Simulation summary

Crystal & Symmetry & System & Theory & Remark & Result \\
\hline
Au$_{4}$LaCsO$_{8}$ & I$\bar{4}$ & - & MACE-MPA-0+D3(BJ) (machine-learned potential) & - & lowest Γ-point phonon frequency excluding acoustic modes (imaginary reported as negative) 83.71 cm-1 \\
cubic perovskite ZnRbF$_{3}$ & Pm$\bar{3}$m & - & vdW-DF & - & lowest Γ-point phonon frequency excluding acoustic modes (imaginary reported as negative) 100.9 cm-1 \\
fluorite-type CoSi$_{2}$ & Fm$\bar{3}$m & - & DFT (LDA) & - & lowest Γ-point phonon frequency excluding acoustic modes (imaginary reported as negative) 343.0 cm-1 \\
TiMg$_{2}$GeO$_{6}$ & R3 & - & rigid-ion Morse (force field) & - & lowest Γ-point phonon frequency excluding acoustic modes (imaginary reported as negative) 208.3 cm-1 \\
h-BN & P6$_{3}$/mmc & -2.4% strain along the [1$\bar{1}$00] axis, no transverse cell relaxation & rev-vdW-DF2 & - & lowest Γ-point phonon frequency excluding acoustic modes (imaginary reported as negative) 36.28 cm-1 \\
Sn$_{6}$Cu$_{5}$Pt & C2/m & - & MACE-MPA-0 (machine-learned potential) & - & lowest Γ-point phonon frequency excluding acoustic modes (imaginary reported as negative) 46.18 cm-1 \\
CaCsH$_{3}$ & Pm$\bar{3}$m & (111) biaxial strain, ε = +2% & DFT (LDA) & - & lowest Γ-point phonon frequency excluding acoustic modes (imaginary reported as negative) 110.0 cm-1; mean clamped-ion dielectric constant 3.773; directionally averaged long-wavelength refractive index 1.942; birefringence n$_{∥}$ − n$_{⊥}$ relative to the optic axis 0.004 \\
In2GaAlSb4 & P-4m2 & - & PBE+D3(BJ) & - & lowest Γ-point phonon frequency excluding acoustic modes (imaginary reported as negative) -112.1 cm-1 \\
AlGa$_{3}$As$_{4}$ & P$\bar{4}$m2 & - & DFT-PBE & - & lowest Γ-point phonon frequency excluding acoustic modes (imaginary reported as negative) 65.98 cm-1 \\
MnFeCo2 & P4/mmm & - & MACE-MPA-0 (machine-learned potential) & - & lowest Γ-point phonon frequency excluding acoustic modes (imaginary reported as negative) 180.9 cm-1 \\
rock-salt SnP & Fm-3m & -4.5% uniaxial strain along [001] & DFT-PBEsol & - & lowest Γ-point phonon frequency excluding acoustic modes (imaginary reported as negative) 76.97 cm-1 \\
SnSi$_{3}$ & P3m1 & - & DFT-PBE & - & lowest Γ-point phonon frequency excluding acoustic modes (imaginary reported as negative) 68.56 cm-1 \\
SnPb3Te4 & R3m & - & DFT-PBEsol & - & lowest Γ-point phonon frequency excluding acoustic modes (imaginary reported as negative) 13.69 cm-1 \\
AlAs$_{5}$GaIn$_{3}$ & Cm, monoclinic & - & SevenNet-l3i5 (machine-learned potential) & - & lowest Γ-point phonon frequency excluding acoustic modes (imaginary reported as negative) 51.43 cm-1 \\
CeNi4Cd & F-43m & - & PET-OMat-S (machine-learned potential) & - & lowest Γ-point phonon frequency excluding acoustic modes (imaginary reported as negative) 107.0 cm-1 \\
Zn$_{2}$STe & R3m & uniaxial strain ∥ [0001]: +0.75% & DFT-PBEsol & - & lowest Γ-point phonon frequency excluding acoustic modes (imaginary reported as negative) 54.26 cm-1 \\
NiAs-type TiS & - & - & DFT-PBEsol & - & lowest Γ-point phonon frequency excluding acoustic modes (imaginary reported as negative) 255.7 cm-1 \\
TiVSi$_{4}$ & Amm2 & - & PET-OMat-S (machine-learned potential) & - & lowest Γ-point phonon frequency excluding acoustic modes (imaginary reported as negative) 174.5 cm-1 \\
Al$_{2}$Ni$_{2}$CoTa & Amm2 & - & MACE-MPA-0 (machine-learned potential) & doubtful: it relaxed to a cell whose proportions differ from the given one's by over 8% & lowest Γ-point phonon frequency excluding acoustic modes (imaginary reported as negative) 54.70 cm-1 \\
Cu$_{4}$GeSiO$_{8}$ & P3m1 & - & SevenNet-l3i5 (machine-learned potential) & - & lowest Γ-point phonon frequency excluding acoustic modes (imaginary reported as negative) -141.6 cm-1 \\
InGaSe2 & I222 & - & PET-OMAD-S (machine-learned potential) & - & lowest Γ-point phonon frequency excluding acoustic modes (imaginary reported as negative) -44.74 cm-1 \\
Al4AsP3 & P-43m & - & DFT-PBE & - & lowest Γ-point phonon frequency excluding acoustic modes (imaginary reported as negative) 120.5 cm-1; mean clamped-ion dielectric constant 8.456 \\
Tl2LiBiCl6 & P4/mmm & - & PET-OMat-S (machine-learned potential) & - & lowest Γ-point phonon frequency excluding acoustic modes (imaginary reported as negative) -47.98 cm-1 \\
cubic perovskite PbSnO3 & Pm-3m & - & DFT-PBEsol & - & lowest Γ-point phonon frequency excluding acoustic modes (imaginary reported as negative) -115.0 cm-1 \\
TiNbRu2 & P4/mmm & -2.25% uniaxial strain along [110] & DFT-r2SCAN & - & lowest Γ-point phonon frequency excluding acoustic modes (imaginary reported as negative) 135.9 cm-1 \\
Zn$_{3}$Cd$_{3}$S$_{5}$Se & P3m1 & - & Stillinger-Weber (force field) & - & lowest Γ-point phonon frequency excluding acoustic modes (imaginary reported as negative) 43.78 cm-1 \\
rock-salt ScS & Fm-3m & +4.5% biaxial strain in the (111) plane, other dimensions held & PET-OMat-S (machine-learned potential) & - & lowest Γ-point phonon frequency excluding acoustic modes (imaginary reported as negative) 250.6 cm-1 \\
hcp Ag & P63/mmc & -3% biaxial strain in the (0001) plane, other dimensions held & SCC-DFTB (tight binding) & - & lowest Γ-point phonon frequency excluding acoustic modes (imaginary reported as negative) 37.25 cm-1 \\
Cu2AlGaO4 & P-3m1 & - & DFT-PBE & - & lowest Γ-point phonon frequency excluding acoustic modes (imaginary reported as negative) 61.78 cm-1; mean clamped-ion dielectric constant 5.643 \\
AuPd$_{3}$Ag$_{3}$Sb & Pmmm & - & PET-OMAD-S (machine-learned potential) & - & lowest Γ-point phonon frequency excluding acoustic modes (imaginary reported as negative) 66.30 cm-1 \\
InNa$_{3}$F$_{6}$ & Fm$\bar{3}$m & - & DFT (LDA) & - & lowest Γ-point phonon frequency excluding acoustic modes (imaginary reported as negative) -148.1 cm-1 \\
TiMgO$_{3}$ & Imma & - & CHGNet 0.3.0 (machine-learned potential) & - & lowest Γ-point phonon frequency excluding acoustic modes (imaginary reported as negative) -209.4 cm-1 \\